Crystal	Symmetry	System	Method	Remark	Result
ordered Hf0.5Zr0.5O2	Cmmm	Cu replacing Zr	DD-RSH-CAM	less sure for a partly filled d or f shell; this method missed its lab check	(+1/0) level relative to the valence band maximum 1.62 eV; (+1/0) level's depth below the conduction band minimum 4.90 eV; (0/−2) level relative to the valence band maximum 1.69 eV; (0/−2) level's depth below the conduction band minimum 4.83 eV; (−2/−3) level relative to the valence band maximum 5.58 eV; (−2/−3) level's depth below the conduction band minimum 0.94 eV
beta-Ga2O3	C2/m	Re on Ga's site, on the Ga site with 6 O neighbours at a mean 2.00 Å, net spin 1 μB at charge +3 and 2 μB at charge +2	HSE06	-	(+3/+2) level relative to the valence band maximum 1.10 eV; (+3/+2) level's depth below the conduction band minimum 3.10 eV
zirconium oxide	P42/nmc	La replacing Zr	r²SCAN with HSE06 band edges	less sure for a partly filled d or f shell; the host's gap may be too narrow; this method missed its lab check	(+1/−1) level relative to the valence band maximum 1.34 eV; (+1/−1) level's depth below the conduction band minimum 4.37 eV
wurtzite aluminium nitride	P63mc	W replacing Al, overall spin moment 3 μB when the defect charge is 0, 4 μB when it is -1	HSE06	the spin is unsure	(0/−1) level relative to the valence band maximum 4.56 eV; (0/−1) level's depth below the conduction band minimum 1.04 eV
monoclinic hafnium dioxide	-	O self-interstitial paired with the H interstitial, total spin moment of 1 μB in the -2 charge state and 0 μB in the -3 charge state, with a metastable structure in the -3 charge state	HISS	one charge is never the lowest (negative U); the pair isn't bound at some charges; this method missed its lab check	(−2/−3) level relative to the valence band maximum 4.23 eV; (−2/−3) level's depth below the conduction band minimum 2.35 eV
rutile magnesium difluoride	P42/mnm	W interstitial	r²SCAN with HSE06 band edges	a lower state may be missing; spin-orbit coupling matters here, and is left out; less sure for a partly filled d or f shell; an unsure finite-size correction; the host's gap may be too narrow	(+4/+3) level relative to the valence band maximum 2.31 eV; (+4/+3) level's depth below the conduction band minimum 7.16 eV
ordered Mg0.25Zn0.75Se	P-43m	Au replacing Mg, alloy with an ordered atomic arrangement	r²SCAN with HSE06 band edges + a polaron self-interaction correction	spin-orbit coupling matters here, and is left out; less sure for a partly filled d or f shell; may be too deep; the host's gap may be too narrow; this method missed its lab check	(0/−1) level relative to the valence band maximum 1.20 eV; (0/−1) level's depth below the conduction band minimum 1.43 eV
silicon carbodiimide nitride	Aea2	Cr replacing C	r²SCAN with HSE06 band edges	less sure for a partly filled d or f shell; the host's gap may be too narrow; this method missed its lab check	(+2/+1) level relative to the valence band maximum 0.58 eV; (+2/+1) level's depth below the conduction band minimum 5.19 eV; (+1/0) level relative to the valence band maximum 2.01 eV; (+1/0) level's depth below the conduction band minimum 3.76 eV; (0/−1) level relative to the valence band maximum 3.67 eV; (0/−1) level's depth below the conduction band minimum 2.10 eV
rutile germanium oxide	P42/mnm	Ga replacing Ge, overall spin moment 1 μB when the defect charge is 0, 0 μB when it is -1	DD-r²SCAN	-	(0/−1) level relative to the valence band maximum 0.92 eV; (0/−1) level's depth below the conduction band minimum 4.08 eV
zinc-blende aluminium phosphide	F-43m	Bi replacing Al	G0W0@r²SCAN + r²SCAN relaxation energies	spin-orbit coupling matters here, and is left out; not converged with the cell's size; not checked against measurements	(+2/+1) level relative to the valence band maximum 0.81 eV; (+1/0) level relative to the valence band maximum 1.50 eV
vacancy–substitutional complex V_S–Ni_W in a freestanding 2H-WS2 sheet	-	-	rev-vdW-DF2	such values missed their lab check	(+1/0) level relative to the valence band maximum 0.14 eV; (+1/0) level's depth below the conduction band minimum 1.72 eV; (+1/0) charge transition level relative to the vacuum level -5.79 eV; (0/−1) level relative to the valence band maximum 1.39 eV; (0/−1) level's depth below the conduction band minimum 0.47 eV; (0/-1) charge transition level relative to the vacuum level -4.54 eV
interstitial Ag in amorphous GeSe2	-	lowest-energy site per supercell, averaged over supercells	PBEsol on r²SCAN geometries	not checked against measurements; a learned potential made the glass; the guest binds to a flaw of the glass in some cells; a charge between them is left out, as it didn't stay on the guest	(+1/−1) level relative to the valence band maximum 0.41 eV
zinc-blende SiGe	F-43m	Ga on Si's site next to a vacancy of Ge, an ordered alloy, net spin 0 μB at charge +1 and 1 μB at charge 0	HSE06	the same atoms are lower as another defect	(+1/0) level relative to the valence band maximum 0.07 eV; (+1/0) level's depth below the conduction band minimum 1.03 eV
zircon-type ZrSiO4	-	H interstitial, total spin moment of 1 μB in the 0 charge state and 0 μB in the -1 charge state, with a metastable structure in the 0 charge state	DD-r²SCAN	one charge is never the lowest (negative U)	(0/−1) level relative to the valence band maximum 4.14 eV; (0/−1) level's depth below the conduction band minimum 3.54 eV
rhombohedral yttrium oxide fluoride	R-3m	Se replacing O	DD-RSH-CAM	the host's gap may be too wide	(+2/0) level relative to the valence band maximum 3.35 eV; (+2/0) level's depth below the conduction band minimum 5.18 eV
Pt adatom on freestanding monolayer 1T-ZrSe2	-	-	r²SCAN+rVV10+SOC	depends on the cell's size; such values missed their lab check	(+2/0) level relative to the valence band maximum -0.50 eV; (+2/0) level's depth below the conduction band minimum 1.19 eV; (+2/0) charge transition level relative to the vacuum level -6.33 eV; (−1/−2) level relative to the valence band maximum 1.04 eV; (−1/−2) level's depth below the conduction band minimum -0.35 eV; (-1/-2) charge transition level relative to the vacuum level -4.80 eV
ferroelectric LN	-	Re replacing Li	HSE06	spin-orbit coupling matters here, and is left out; less sure for a partly filled d or f shell; a charge may not be stable; the host's gap is unsure	(+5/+4) level relative to the valence band maximum 2.41 eV; (+5/+4) level's depth below the conduction band minimum 2.72 eV; (+4/+3) level relative to the valence band maximum 2.60 eV; (+4/+3) level's depth below the conduction band minimum 2.53 eV
interstitial Ru in amorphous WO3	-	lowest-energy site per supercell, averaged over supercells	r²SCAN+rVV10 on r²SCAN geometries	not checked against measurements; a learned potential made the glass	(+4/+3) level relative to the valence band maximum 1.33 eV; (+3/+2) level relative to the valence band maximum 1.94 eV
zinc-blende boron monophosphide	F-43m	Gd replacing B	HSE06	not converged with the cell's size; 4f levels left out	(+1/0) level relative to the valence band maximum 0.39 eV; (+1/0) level's depth below the conduction band minimum 1.57 eV
rhombohedral antimony tritelluride	-	Ag replacing Sb	HSE06 + a hydrogenic model with r²SCAN's band mass	an unsure finite-size correction; spin-orbit coupling matters here, and is left out; less sure for a partly filled d or f shell; this method missed its lab check	(0/−1) level relative to the valence band maximum 0.00 eV; (0/−1) level's depth below the conduction band minimum 0.47 eV; (−1/−2) level relative to the valence band maximum 0.00 eV; (−1/−2) level's depth below the conduction band minimum 0.47 eV
Ta3N5	Cmcm	Re on Ta's site, on the 8f site with 6 N neighbours at a mean 2.09 Å	r²SCAN with HSE06 band edges	spin-orbit coupling matters here, and is left out; less sure for a partly filled d or f shell	(+2/+1) level relative to the valence band maximum 1.38 eV; (+2/+1) level's depth below the conduction band minimum 0.89 eV; (+1/0) level relative to the valence band maximum 1.67 eV; (+1/0) level's depth below the conduction band minimum 0.60 eV
N adatom on freestanding monolayer 1T-HfSe2	-	-	HSE06	the same atoms are lower as another defect; such values missed their lab check	(+1/0) level relative to the valence band maximum 0.42 eV; (+1/0) level's depth below the conduction band minimum 0.95 eV; (+1/0) charge transition level relative to the vacuum level -5.72 eV
rhombohedral LaAlO3	R-3c	interstitial C	DD-RSH-CAM	r2SCAN misplaces the host's 4f levels; a lower state may be missing; the host's gap may be too wide; this method missed its lab check	(−1/−2) level relative to the valence band maximum 4.86 eV; (−1/−2) level's depth below the conduction band minimum 1.56 eV
gallium adatom on a free-standing trigonal-prismatic (2H) WSe2 monolayer	-	-	dielectric-dependent range-separated hybrid r²SCAN	such values missed their lab check	(+1/0) level relative to the valence band maximum 1.73 eV; (+1/0) level's depth below the conduction band minimum 0.84 eV; (+1/0) charge transition level relative to the vacuum level -4.03 eV
rock-salt magnesia	-	C replacing O, overall spin moment 2 μB when the defect charge is 0, 1 μB when it is -1	DD-r²SCAN	-	(0/−1) level relative to the valence band maximum 4.95 eV; (0/−1) level's depth below the conduction band minimum 3.67 eV
BiSbTe3	P2/m	As replacing Te, ordered alloy, site 2n, 1 × Sb + 2 × Bi at ⟨d⟩ = 3.04 Å	r²SCAN+rVV10 with HSE06 band edges + a hydrogenic model with r²SCAN's band mass	an unsure finite-size correction; spin-orbit coupling matters here, and is left out; this method missed its lab check	(0/−1) level relative to the valence band maximum 0.00 eV; (0/−1) level's depth below the conduction band minimum 0.60 eV
cubic perovskite strontium titanium oxide	-	Ag replacing Ti	DD-RSH-CAM	less sure for a partly filled d or f shell	(+1/−1) level relative to the valence band maximum 1.07 eV; (+1/−1) level's depth below the conduction band minimum 3.20 eV; (−1/−2) level relative to the valence band maximum 1.77 eV; (−1/−2) level's depth below the conduction band minimum 2.50 eV; (−2/−3) level relative to the valence band maximum 2.51 eV; (−2/−3) level's depth below the conduction band minimum 1.75 eV
4H-carborundum	-	Ga replacing Si paired with Cl replacing C, charge-state-specific ground-state geometry	r²SCAN	its two charges lie on unlike sites or axes; not checked against measurements	(+2/+1) level relative to the valence band maximum 1.67 eV; ∂(ε(+2/+1) − E_VBM)/∂P 7 meV/GPa; ∂(E_CBM − ε(+2/+1))/∂P -5 meV/GPa
ordered In0.5Al0.5P	P-4m2	W interstitial	HSE06	a lower state may be missing; spin-orbit coupling matters here, and is left out; less sure for a partly filled d or f shell; this method missed its lab check	(+2/+1) level relative to the valence band maximum 0.75 eV; (+2/+1) level's depth below the conduction band minimum 1.52 eV; (+1/0) level relative to the valence band maximum 1.28 eV; (+1/0) level's depth below the conduction band minimum 0.98 eV
single-atom Ti adsorbate on free-standing puckered SnSe monolayer	-	-	HSE06	the same atoms are lower as another defect; an unsure charge correction; such values missed their lab check	(+2/+1) level relative to the valence band maximum 0.70 eV; (+2/+1) level's depth below the conduction band minimum 0.90 eV; (+2/+1) charge transition level relative to the vacuum level -4.08 eV
anatase (titania)	-	Cu replacing Ti, overall spin moment 3 μB when the defect charge is 0, 2 μB when it is -1	r²SCAN	the same atoms are lower as another defect; the host itself traps this carrier about as well; this method missed its lab check	(0/−1) level relative to the valence band maximum 0.17 eV; (0/−1) level's depth below the conduction band minimum 2.36 eV
ordered ZnSe0.25S0.75	P-43m	Sn replacing S, alloy with an ordered atomic arrangement	G0W0@r²SCAN + r²SCAN relaxation energies	the host's gap may be too narrow; not converged with the cell's size; not checked against measurements	(+2/+1) level relative to the valence band maximum 0.98 eV